Relaxed structures from a DFT study of an O vacancy near the interface of Al2O3 on In-terminated InAs(001)

They can include metastable forms and reference structures, such as a clean host or a free molecule. Learned potentials proposed many of the starting structures, and made any amorphous part.

A periodic cell (Al62As40H2In48O103, charge +2), relaxed in r2SCAN:
255
Lattice="12.2171 0 0 0 12.2171 0 -0.1269 -0.2775 28.9809" pbc="T T T"
O 10.073 9.982 0.071
In 2.708 0.133 0.33
In 11.914 9.003 0.404
In 9.169 11.942 0.368
In 6.189 2.88 0.473
In 8.94 6.084 0.495
In 6.319 8.77 0.521
As 1.44 4.199 1.44
As 4.459 7.31 1.621
As 1.441 10.524 1.735
As 10.734 1.284 1.83
As 4.433 1.462 1.838
As 7.477 10.656 1.92
As 7.549 4.483 2.028
As 10.637 7.372 2.014
In 0.09 5.783 3.204
In 3.003 8.94 3.171
In 9.192 2.881 3.305
In 2.9 2.995 3.314
In 9.081 9.047 3.31
In 5.947 6 3.409
In 0.012 12.018 3.389
In 5.929 12.121 3.404
As 7.576 1.399 4.841
As 10.715 4.398 4.836
As 1.506 7.419 4.769
As 4.449 10.479 4.827
As 1.482 1.396 4.878
As 4.439 4.446 4.905
As 7.538 7.536 4.862
As 10.629 10.527 4.877
In 9.113 5.955 6.298
In 12.168 8.936 6.336
In 6.038 2.913 6.381
In 12.153 2.871 6.429
In 6.034 9.038 6.406
In 2.991 12.049 6.383
In 9.08 12.064 6.389
In 2.968 5.986 6.456
As 4.524 1.36 7.906
As 10.588 1.381 7.931
As 1.437 4.422 7.946
As 7.58 4.46 7.871
As 10.614 7.446 7.889
As 4.543 7.497 7.945
As 1.442 10.522 7.868
As 7.547 10.567 7.948
In 9.087 8.987 9.436
In 3.031 9.081 9.428
In 12.135 12.046 9.421
In 2.988 2.882 9.454
In 9.067 2.941 9.454
In 6.067 5.942 9.479
In 12.084 5.905 9.485
In 6.045 12.102 9.519
As 1.5 7.471 10.825
As 10.615 10.536 10.935
As 1.42 1.371 10.964
As 7.554 1.464 11.021
As 4.539 4.371 10.972
As 7.588 7.469 11.004
As 4.484 10.607 11.028
As 10.575 4.385 11.069
In 2.971 5.957 12.402
In 0.038 9.013 12.363
In 9.114 -0.112 12.473
In 6.031 9.01 12.522
In 2.965 -0.044 12.586
In 12.107 2.809 12.594
In 9.105 5.99 12.635
In 6.018 2.918 12.661
As 4.394 7.501 13.919
As 10.851 7.501 13.893
As 7.497 10.681 13.93
As 1.452 4.439 13.965
As 1.41 10.571 13.989
As 10.654 1.222 14.19
As 4.454 1.411 14.223
As 7.464 4.541 14.201
In 9.198 9.17 15.186
In 8.778 2.598 15.394
In 0.02 5.951 15.547
In 3.185 3.311 15.566
H 8.263 7.69 15.557
In 2.92 9.134 15.574
In 5.735 6.008 15.685
In 5.881 11.892 15.743
In 11.999 11.681 15.768
O 7.196 1.339 16.013
O 4.741 10.097 16.109
O 10.997 9.894 16.267
O 4.009 5.03 16.542
O 10.88 5.121 16.74
O 6.423 7.583 16.901
O 1.397 6.732 16.989
O 3.809 7.709 17.123
O 1.191 0.07 17.235
Al 5.188 8.785 17.214
O 8.313 9.81 17.275
O 2.372 2.617 17.353
O 8.928 2.68 17.433
O 1.733 9.625 17.489
Al 3.037 6.129 17.632
O 9.732 7.726 17.59
Al 7.953 8.079 17.641
Al 9.784 5.946 17.739
Al 7.247 1.371 17.789
O 11.444 1.753 17.781
O 8.134 5.341 17.797
O 5.996 0.088 17.946
Al 0.915 1.678 17.947
Al 10.723 9.2 17.867
Al 1.303 8.076 18.149
Al 1.848 11.143 18.409
O 8.645 0.471 18.453
Al 8.663 10.966 18.546
Al 8.2 3.794 18.582
O 5.726 9.64 18.609
Al 9.974 1.759 18.722
O 6.706 2.806 18.737
O 10.426 10.679 18.803
O 11.98 8.466 18.934
O 3.423 11.464 18.927
Al 2.919 3.137 18.98
O 2.594 4.876 18.97
Al 5.099 11.243 19.014
O 2.444 7.357 19.285
O 7.555 7.707 19.344
O 5.5 5.143 19.444
O 10.002 5.884 19.483
O 1.576 2.128 19.608
O 9.188 3.05 19.87
Al 6.356 6.517 19.934
O 0.775 11.535 19.891
O 8.032 10.232 19.971
O 4.218 2.644 20.093
Al 5.78 3.553 20.06
Al 6.558 9.176 20.222
Al 11.181 11.524 20.165
O 10.604 0.951 20.315
O 0.226 6.201 20.344
Al 1.93 5.69 20.445
O 5.252 7.843 20.361
O 11.538 3.406 20.469
Al 11.126 5.053 20.538
Al 11.626 7.839 20.596
Al 3.543 7.929 20.553
Al 9.058 6.622 20.848
O 5.534 10.784 20.781
O 9.881 8.172 20.963
Al 0.814 2.804 21.055
O 7.457 6.079 21.262
O 2.954 9.428 21.253
Al 1.523 -0.048 21.432
Al 10.08 2.411 21.374
O 3.079 6.526 21.506
Al 8.922 9.744 21.451
O 10.598 10.55 21.534
O 3.281 0.09 21.625
Al 4.217 1.645 21.643
O 6.684 3.59 21.586
O 1.704 4.235 21.589
O 5.917 1.085 21.655
O 10.118 5.544 21.881
O 7.343 8.817 21.945
Al 4.07 10.659 21.944
O 0.278 8.296 21.999
O 0.82 1.412 22.124
Al 6.59 11.741 22.262
O 8.76 1.69 22.361
O 8.272 11.165 22.385
Al 1.645 9.354 22.538
O 0.829 10.95 22.483
Al 7.059 2.178 22.608
Al 7.085 5.153 22.731
O 3.823 2.702 22.937
O 10.986 3 22.926
O 5.276 5.176 22.999
Al 4.032 6.418 22.962
Al 11.403 10.794 23.113
O 4.82 7.93 23.171
O 5.346 10.943 23.189
Al 1.502 4.597 23.372
O 0.13 5.631 23.43
Al 6.532 8.163 23.395
Al 8.971 0.224 23.468
O 10.841 0.245 23.52
O 8.468 4.35 23.525
Al 10.443 4.974 23.595
O 2.997 10.416 23.621
Al 12.062 1.723 23.667
O 7.137 0.585 23.787
Al 0.007 7.443 23.819
Al 4.784 3.736 23.913
O 1.76 8.255 23.879
O 2.848 5.593 24.047
O 7.236 6.628 23.974
O 6.337 2.858 24.197
O 11.448 9.426 24.218
O 1.076 3.156 24.289
O 10.461 6.743 24.31
Al 4.252 11.332 24.465
O 6.573 9.086 24.98
O 8.93 11.396 24.998
O 4.507 0.712 25.076
Al 8.351 3.622 25.12
Al 2.647 9.203 25.099
O 0.605 0.935 25.275
Al 6.466 1.277 25.325
O 10.084 4.118 25.342
O 4.501 4.504 25.548
Al 7.499 10.472 25.536
Al 3.442 5.969 25.722
O 0.328 7.544 25.711
Al 7.333 6.405 25.761
O 3.552 7.776 25.794
O 4.196 10.177 25.803
O 8.18 1.979 25.87
Al 1.324 2.492 25.897
Al 11.942 9.316 25.93
Al 10.474 6.914 26.044
O 1.393 10.18 26.033
O 7.28 4.624 26.165
Al 5.2 8.435 26.171
O 6.453 11.735 26.227
Al 0.658 11.813 26.445
O 5.815 6.837 26.5
O 8.758 7.113 26.506
O 11.337 10.979 26.528
Al 9.649 11.293 26.634
Al 4.112 1.398 26.659
O 5.671 2.246 26.764
O 2.774 2.384 26.769
Al 5.681 4.06 26.761
Al 10.906 4.013 26.877
O 8.432 9.98 26.946
O 2.313 5.645 27.044
O 10.74 8.446 27.005
O 0.235 3.193 27.064
O 11.406 5.706 27.069
Al 5.125 10.972 27.127
Al 0.77 6.583 27.159
Al 8.775 1.652 27.522
O 5.522 9.384 27.723
O 4.073 -0.026 27.769
Al 9.084 8.571 27.78
O 10.123 2.717 27.857
O 0.983 0.371 28.026
H 9.226 4.915 28.069
O 5.051 4.263 28.4
O 0.99 7.537 28.559
O 7.621 1.417 28.788
In 12.049 2.077 28.843
O 7.997 7.683 28.927
In 3.186 5.175 28.964

A periodic cell (Al62As40H2In48O103, charge +1, net moment 1 μB), relaxed in r2SCAN:
255
Lattice="12.2171 0 0 0 12.2171 0 -0.1269 -0.2775 28.9809" pbc="T T T"
In 11.764 9.292 0.242
In 2.676 0.117 0.354
In 6.223 2.812 0.458
In 6.296 8.777 0.522
In 8.982 6.086 0.554
In 9.042 12.153 0.801
As 1.422 4.237 1.439
As 4.431 7.325 1.615
As 4.433 1.456 1.827
As 1.381 10.552 1.75
As 10.786 1.473 1.939
As 10.631 7.574 1.908
As 7.542 4.472 1.998
As 7.423 10.579 2.033
In 0.065 5.933 3.146
In 2.971 8.975 3.18
In 2.9 3.021 3.31
In 9.185 3.001 3.423
In 5.918 5.995 3.392
In 0.011 12.071 3.431
In 9.076 9.032 3.452
In 5.891 12.14 3.468
As 10.74 4.539 4.849
As 1.497 7.462 4.784
As 1.497 1.436 4.901
As 7.576 1.424 4.856
As 4.435 4.455 4.912
As 7.505 7.499 4.891
As 4.415 10.487 4.857
As 10.629 10.572 4.917
In 6.031 2.929 6.398
In 12.157 2.942 6.411
In 9.101 5.99 6.368
In 6.019 9.047 6.419
In 12.161 8.971 6.364
In 2.976 12.076 6.413
In 9.07 12.098 6.424
In 2.961 6.008 6.452
As 4.525 1.376 7.926
As 10.6 1.428 7.92
As 7.571 4.466 7.899
As 10.614 7.484 7.926
As 1.438 10.54 7.897
As 1.441 4.452 7.962
As 4.536 7.507 7.958
As 7.541 10.575 7.953
In 3.027 9.089 9.432
In 12.12 12.075 9.414
In 2.984 2.903 9.45
In 9.068 2.947 9.459
In 12.081 5.922 9.493
In 6.055 5.954 9.491
In 9.078 9.016 9.453
In 6.043 12.114 9.518
As 1.5 7.483 10.84
As 10.613 10.562 10.948
As 1.419 1.384 10.963
As 7.561 1.464 11.032
As 4.535 4.374 10.992
As 7.584 7.48 11.014
As 4.489 10.613 11.031
As 10.57 4.393 11.077
In 0.026 9.017 12.346
In 2.957 5.949 12.396
In 9.111 -0.103 12.483
In 6.024 9.02 12.505
In 2.967 -0.031 12.559
In 12.104 2.813 12.577
In 9.102 5.992 12.621
In 6.023 2.916 12.656
As 4.38 7.509 13.909
As 10.836 7.511 13.895
As 7.496 10.672 13.938
As 1.444 4.427 13.976
As 1.413 10.578 13.967
As 10.657 1.236 14.203
As 4.468 1.389 14.226
As 7.472 4.537 14.21
In 9.219 9.168 15.152
In 8.794 2.613 15.412
In 3.183 3.28 15.54
In -0.003 5.94 15.528
In 2.932 9.145 15.523
In 5.716 6.006 15.632
H 8.226 7.745 15.648
In 12.015 11.673 15.727
In 5.902 11.882 15.734
O 7.218 1.337 16.03
O 4.739 10.087 16.127
O 11.002 9.902 16.26
O 4.008 5.005 16.518
O 10.836 5.118 16.715
O 6.381 7.535 16.936
O 1.381 6.687 16.999
O 3.767 7.696 17.144
O 1.186 0.064 17.234
Al 5.159 8.758 17.22
O 8.301 9.83 17.283
O 2.393 2.598 17.358
O 8.958 2.681 17.461
O 1.741 9.617 17.481
Al 3.031 6.088 17.594
O 9.736 7.729 17.59
Al 7.95 8.091 17.574
Al 9.78 5.953 17.746
Al 7.265 1.354 17.797
O 11.472 1.784 17.837
Al 10.737 9.192 17.847
O 8.134 5.34 17.886
O 6.015 0.074 17.957
Al 0.939 1.669 17.958
Al 1.331 8.059 18.127
Al 1.857 11.133 18.391
O 8.666 0.468 18.474
Al 8.223 3.774 18.617
O 5.713 9.62 18.609
Al 8.673 10.96 18.558
Al 9.992 1.754 18.748
O 6.734 2.784 18.758
O 10.436 10.661 18.8
O 11.994 8.44 18.906
O 3.427 11.458 18.933
Al 2.951 3.119 18.974
O 2.617 4.857 18.97
Al 5.105 11.227 19.005
O 2.424 7.34 19.313
O 7.569 7.736 19.305
O 5.492 5.12 19.445
O 10.06 5.898 19.483
O 1.615 2.115 19.627
Al 6.393 6.501 19.843
O 9.212 3.042 19.916
O 0.787 11.532 19.884
O 8.042 10.262 20.008
O 4.25 2.605 20.087
Al 5.79 3.536 20.053
Al 6.579 9.157 20.196
Al 11.194 11.51 20.151
O 10.608 0.928 20.341
Al 1.956 5.69 20.436
O 0.242 6.158 20.353
O 5.28 7.807 20.356
O 11.566 3.365 20.535
Al 11.143 5.009 20.532
Al 11.634 7.796 20.548
Al 3.57 7.903 20.534
Al 9.085 6.591 20.845
O 5.549 10.764 20.778
O 9.896 8.144 20.979
Al 0.872 2.8 21.074
O 7.477 6.026 21.184
O 2.98 9.4 21.246
Al 1.534 -0.052 21.422
Al 10.092 2.367 21.418
O 3.11 6.514 21.512
Al 8.944 9.718 21.462
O 10.609 10.538 21.514
O 3.296 0.07 21.62
Al 4.254 1.607 21.632
O 6.686 3.542 21.588
O 1.744 4.241 21.609
O 5.955 1.032 21.703
O 10.116 5.482 21.87
O 0.288 8.274 21.95
O 7.348 8.795 21.919
Al 4.089 10.643 21.921
O 0.835 1.404 22.143
Al 6.641 11.685 22.299
O 8.777 1.625 22.428
Al 1.647 9.334 22.498
O 0.838 10.934 22.463
O 8.319 11.075 22.513
Al 7.083 2.141 22.629
Al 7.081 5.11 22.655
O 3.828 2.658 22.917
O 10.973 2.987 22.99
O 5.284 5.129 23.009
Al 4.061 6.397 22.965
Al 11.408 10.787 23.084
O 4.824 7.916 23.227
O 5.354 10.909 23.187
Al 1.541 4.628 23.39
O 0.145 5.633 23.434
Al 6.542 8.172 23.368
O 10.863 0.218 23.55
O 8.428 4.305 23.515
Al 9.002 0.159 23.605
Al 10.467 4.936 23.576
O 3 10.407 23.599
Al 12.083 1.714 23.687
Al -0.031 7.46 23.749
O 7.163 0.492 23.86
Al 4.778 3.682 23.909
O 7.233 6.604 23.861
O 1.707 8.268 23.873
O 2.887 5.622 24.082
O 11.414 9.388 24.149
O 6.315 2.776 24.207
O 10.436 6.726 24.234
O 1.116 3.18 24.297
Al 4.248 11.334 24.441
O 6.61 9.078 24.973
O 4.492 0.703 25.086
Al 8.351 3.597 25.11
Al 2.627 9.222 25.059
O 8.995 11.368 25.208
O 0.638 0.959 25.271
Al 6.452 1.23 25.347
O 10.065 4.144 25.353
O 4.457 4.399 25.554
Al 7.216 6.284 25.601
Al 7.501 10.507 25.571
O 0.19 7.566 25.687
Al 3.559 6.008 25.758
O 3.477 7.825 25.801
O 4.213 10.173 25.766
O 8.177 1.967 25.864
Al 1.352 2.514 25.903
Al 11.928 9.339 25.854
Al 10.503 6.9 25.962
O 1.397 10.193 25.977
O 7.218 4.562 26.133
Al 5.149 8.447 26.074
O 5.644 6.749 26.256
O 8.68 6.951 26.316
O 6.422 11.729 26.272
O 11.369 10.974 26.407
Al 0.666 11.821 26.418
Al 4.096 1.341 26.69
O 5.678 2.167 26.831
O 2.778 2.355 26.817
Al 5.642 3.968 26.758
Al 10.915 4.039 26.877
O 10.514 8.507 26.945
Al 9.726 10.958 26.951
O 0.244 3.219 27.053
O 2.348 5.737 27.072
O 11.421 5.737 27.056
Al 0.781 6.663 27.141
O 8.241 9.892 27.052
Al 5.103 10.918 27.134
Al 8.779 8.299 27.446
Al 8.823 1.637 27.468
O 5.483 9.301 27.684
O 4.037 -0.093 27.777
O 10.132 2.719 27.837
O 0.965 0.368 28.014
H 9.281 4.973 28.085
O 5.066 4.235 28.399
O 0.846 7.829 28.385
O 10.165 10.554 28.701
O 7.721 1.274 28.772
In 12.077 2.09 28.836
O 7.955 7.643 28.838
In 3.209 5.135 28.973

A periodic cell (Al62As40H2In48O103, charge +2), relaxed in r2SCAN:
255
Lattice="12.2171 0 0 0 12.2171 0 -0.1269 -0.2775 28.9809" pbc="T T T"
In 3.347 5.303 0.024
O 10.034 9.805 0.045
In 2.71 0.062 0.328
In 6.231 2.613 0.356
In 8.94 6.047 0.425
In 6.248 8.687 0.5
In 9.116 11.664 0.542
In 11.893 9.075 0.675
As 1.464 4.123 1.479
As 4.439 7.202 1.622
As 10.764 1.137 1.722
As 4.483 1.317 1.83
As 7.613 4.286 1.841
As 1.537 10.472 1.832
As 10.66 7.229 2.002
As 7.409 10.437 2.032
In 9.224 2.731 3.254
In 2.958 2.886 3.327
In 0.088 5.674 3.29
In 5.986 5.807 3.311
In 3.057 8.818 3.269
In 9.098 8.871 3.397
In 0.014 11.958 3.424
In 5.937 12.013 3.486
As 7.608 1.313 4.834
As 10.7 4.248 4.827
As 1.508 7.324 4.803
As 7.534 7.331 4.839
As 1.512 1.312 4.882
As 4.487 4.345 4.89
As 4.469 10.369 4.888
As 10.641 10.426 4.874
In 9.12 5.817 6.324
In 6.065 2.816 6.393
In 12.175 2.779 6.441
In 6.071 8.891 6.41
In 12.169 8.855 6.367
In 2.99 11.955 6.414
In 9.096 11.97 6.396
In 3.004 5.888 6.453
As 4.537 1.275 7.906
As 10.602 1.289 7.93
As 1.456 4.341 7.939
As 7.584 4.356 7.898
As 10.613 7.345 7.884
As 1.442 10.433 7.89
As 7.564 10.46 7.928
As 4.559 7.398 7.956
In 3 2.808 9.442
In 9.096 8.901 9.427
In 3.045 8.995 9.424
In 12.136 11.967 9.428
In 9.086 2.845 9.459
In 12.102 5.826 9.475
In 6.077 5.854 9.495
In 6.06 12.012 9.496
As 1.505 7.4 10.827
As 10.613 10.457 10.934
As 1.422 1.31 10.956
As 7.558 1.378 11.016
As 4.531 4.298 10.983
As 7.59 7.403 11.005
As 4.493 10.536 11.015
As 10.578 4.32 11.063
In 0.032 8.934 12.339
In 2.969 5.889 12.399
In 2.977 -0.093 12.548
In 6.028 8.95 12.496
In 9.113 12.028 12.458
In 6.021 2.848 12.642
In 12.115 2.759 12.572
In 9.118 5.933 12.612
As 4.376 7.467 13.915
As 10.826 7.469 13.905
As 1.403 10.528 13.948
As 7.49 10.612 13.924
As 1.435 4.395 13.98
As 10.647 1.18 14.171
As 4.457 1.347 14.217
As 7.463 4.495 14.182
In 9.215 9.137 15.172
In 8.775 2.559 15.362
In 3.192 3.261 15.527
In 0.01 5.933 15.54
In 2.918 9.126 15.52
In 5.746 5.992 15.639
H 8.239 7.694 15.673
In 12.02 11.651 15.704
In 5.905 11.849 15.715
O 7.194 1.315 16.005
O 4.714 10.084 16.125
O 10.994 9.902 16.274
O 4.006 5.001 16.503
O 10.886 5.149 16.783
O 6.356 7.554 16.932
O 1.37 6.719 17.022
O 1.148 0.099 17.225
O 3.735 7.707 17.166
Al 5.131 8.765 17.228
O 8.231 9.846 17.233
O 2.373 2.641 17.354
O 8.898 2.693 17.412
O 1.72 9.651 17.492
Al 3.021 6.089 17.554
O 9.727 7.783 17.617
Al 7.927 8.098 17.576
Al 9.79 6.002 17.75
Al 7.236 1.382 17.776
O 11.443 1.846 17.815
O 8.142 5.389 17.826
O 5.993 0.089 17.941
Al 0.908 1.713 17.936
Al 10.754 9.221 17.876
Al 1.331 8.093 18.158
Al 1.821 11.174 18.39
O 8.64 0.495 18.455
Al 8.634 10.983 18.496
Al 8.19 3.821 18.551
O 5.623 9.633 18.637
Al 9.956 1.8 18.708
O 6.702 2.823 18.745
O 10.399 10.699 18.797
O 3.381 11.523 18.947
Al 2.918 3.18 18.968
O 2.599 4.924 18.969
O 12 8.499 18.962
Al 5.056 11.269 18.984
O 7.524 7.754 19.311
O 5.497 5.174 19.449
O 2.394 7.416 19.384
O 10.036 5.967 19.49
O 1.581 2.166 19.613
O 9.198 3.118 19.849
Al 6.355 6.554 19.91
O 8.003 10.244 19.919
O 0.744 11.586 19.888
O 4.208 2.702 20.105
Al 5.781 3.587 20.059
Al 11.149 11.578 20.139
Al 6.544 9.201 20.194
O 10.582 1.004 20.319
Al 1.957 5.768 20.448
O 0.236 6.253 20.42
O 5.258 7.865 20.439
O 11.543 3.455 20.529
Al 11.134 5.103 20.532
Al 11.61 7.884 20.615
Al 3.545 7.978 20.584
Al 9.062 6.667 20.844
O 5.512 10.866 20.764
Al 0.846 2.87 21.049
O 9.862 8.226 20.971
O 7.457 6.131 21.25
O 2.948 9.486 21.277
Al 1.489 0.033 21.411
Al 10.072 2.477 21.36
Al 8.904 9.814 21.405
O 10.585 10.614 21.531
O 3.248 0.177 21.632
O 6.656 3.649 21.61
O 1.76 4.28 21.591
O 3.092 6.581 21.567
O 5.88 1.168 21.696
Al 4.185 1.732 21.658
O 10.106 5.561 21.872
Al 4.046 10.754 21.924
O 7.337 8.903 21.953
O 0.794 1.49 22.135
O 0.186 8.363 22.086
O 8.246 11.308 22.214
Al 6.557 11.794 22.178
O 8.741 1.783 22.35
Al 1.608 9.43 22.514
O 0.808 11.022 22.481
Al 7.046 2.238 22.629
Al 7.081 5.204 22.71
O 3.791 2.782 22.969
O 10.943 3.105 22.986
Al 4.049 6.481 23.018
O 5.291 5.23 23.075
Al 11.377 10.931 23.1
O 5.343 11.014 23.165
O 4.823 7.992 23.3
Al 8.951 0.263 23.381
Al 1.608 4.607 23.392
O 0.202 5.607 23.426
Al 6.55 8.239 23.4
O 10.809 0.377 23.48
O 8.441 4.392 23.539
Al 10.48 4.958 23.551
O 2.987 10.532 23.626
Al 12.036 1.813 23.679
O 7.164 0.619 23.802
Al 0.097 7.375 23.78
O 7.255 6.69 23.948
O 1.766 8.349 23.852
Al 4.772 3.784 23.961
O 2.901 5.662 24.143
O 6.315 2.879 24.248
O 10.509 6.768 24.209
O 1.1 3.183 24.31
O 11.238 9.818 24.436
Al 4.269 11.425 24.444
O 8.95 11.237 24.783
O 6.605 9.14 25.004
Al 2.665 9.315 25.047
O 4.546 0.792 25.093
Al 8.351 3.692 25.126
O 0.52 0.994 25.325
Al 6.465 1.293 25.32
O 10.064 4.231 25.402
O 4.466 4.454 25.626
O 0.353 7.56 25.606
Al 7.514 10.566 25.561
Al 7.245 6.405 25.709
Al 3.616 6.095 25.823
O 3.473 7.917 25.842
O 4.259 10.256 25.762
Al 10.096 10.265 25.774
O 8.197 2.033 25.867
Al 1.306 2.532 25.928
Al 10.416 6.927 25.921
Al 5.161 8.523 26.078
O 1.484 10.275 26.061
O 7.24 4.642 26.195
O 5.608 6.802 26.295
O 6.481 11.802 26.255
O 8.698 7.059 26.458
Al 0.07 9.18 26.468
Al 0.608 11.846 26.469
O 10.54 8.586 26.617
Al 4.106 1.407 26.692
O 2.77 2.4 26.79
Al 5.667 4.031 26.807
O 11.38 10.93 26.809
O 5.72 2.209 26.892
Al 10.906 4.119 26.937
O 8.527 10.009 26.864
O 0.25 3.305 27.097
O 11.429 5.841 27.076
Al 0.806 6.683 27.074
Al 5.161 10.989 27.128
O 2.382 5.832 27.16
Al 8.764 1.825 27.488
Al 9.008 8.536 27.718
O 5.554 9.377 27.683
O 4.091 -0.027 27.771
O 10.172 2.704 27.854
O 1.044 0.42 28.026
H 9.357 4.922 27.986
O 0.641 8.228 27.964
O 5.076 4.207 28.449
O 7.856 0.964 28.647
O 7.91 7.601 28.823
In -0.075 2.095 28.865
